DFT results

Within GGA-PBEsol, nickel replacing copper (Ni_Cu) in V2CuAl intermetallic [P4/mmm, tetragonal] (1 out of 8) is found to have a substitution energy E_sub of -0.45 eV. Mercury replacing zinc (Hg_Zn) in magnesium cadmium zinc sulfide (MgCdZn2S4) [I-42m, tetragonal] (1 out of 8) was studied in HSE (remark: doubtful: it includes the strain energy of another functional's geometry), where its substitution energy E_sub equals 1.46 eV. Within r²SCAN, tungsten replacing tantalum (W_Ta) in TiTaRuCo intermetallic [Pmmm, orthorhombic] (1 out of 8) is found to have a substitution energy E_sub of 1.07 eV. Tungsten replacing scandium (W_Sc) (next to 4 Ga, 3 Pd and 1 Rh) in Sc4RhPdGa2 intermetallic [R-3m, rhombohedral] (1 out of 16) was studied in LDA (remark: doubtful: it includes the strain energy of another functional's geometry), where its substitution energy E_sub equals 2.48 eV. Strontium replacing indium (Sr_In) in inverse perovskite Sc3InN (1 out of 8) was studied in HSE (remark: doubtful: it includes the strain energy of another functional's geometry), where its substitution energy E_sub equals 6.54 eV. Sulfur replacing nitrogen (S_N) in yttrium tantalum nitride (YTaN2) [R-3m, rhombohedral] (1 out of 14) was studied in LDA (remark: doubtful: it includes the strain energy of another functional's geometry), where its substitution energy E_sub equals 2.28 eV. Phosphorus replacing selenium (P_Se) (site 1 of 3) in W2SSe3 [Pmm2, orthorhombic] (1 out of 12) was studied in rVV10, where its substitution energy E_sub equals 1.06 eV. Within r²SCAN, tantalum replacing molybdenum (Ta_Mo) in W3MoSe4Te4 [P-6m2, hexagonal] (1 out of 4) (remark: doubtful: it includes the strain energy of another functional's geometry) is found to have a substitution energy E_sub of -0.79 eV. Within HSE, platinum replacing lithium (Pt_Li) (site 3 of 3) in lithium tantalum oxide (Li3TaO4) [P2/c, monoclinic] (1 out of 12) (remark: doubtful: it includes the strain energy of another functional's geometry) is found to have a substitution energy E_sub of 6.36 eV. Phosphorus replacing antimony (P_Sb) in Ga4GeSb2Te [I-42m, tetragonal] (1 out of 10) was studied in r²SCAN, where its substitution energy E_sub equals -0.35 eV. Tin replacing magnesium (Sn_Mg) (site 1 of 2) in Ba5SrMg4 intermetallic [P4/mmm, tetragonal] (1 out of 16) was studied in GGA-PBEsol (remark: doubtful), where its substitution energy E_sub equals -1.23 eV. Arsenic replacing selenium (As_Se) (site 6 of 6) in Hf4SSe6Te [P3m1, trigonal] (1 out of 24) was studied in r2SCAN+D3(BJ)-ATM, where its substitution energy E_sub equals 2.13 eV.